DFT results

[DFT (PBEsol)] magnesium zinc telluride (MgZn₂Te₃), (100) thin film, slab thickness ca. 11 Å, Miller indices {110} in the underlying cubic lattice, O substitution at the outermost Te positions: nearest-neighbor distance averaged over all atoms = 2.187 Å, thickness between the outermost atoms = 6.881 Å, dNN between a substituted site and the rest of the film = 1.832 Å